DFT results

| Formula | Symmetry | Functional | Intrinsic ferroelectric switching field E_sw [MV/cm] |
|---|---|---|---|
| SnRbF3 | No. 62 | a symmetry test for polarity (on r2SCAN's structure) | 0 |
| Bi2Rb3SbF12 | No. 33 | a switching path (energies and Berry phases in r2SCAN) | 15.1 |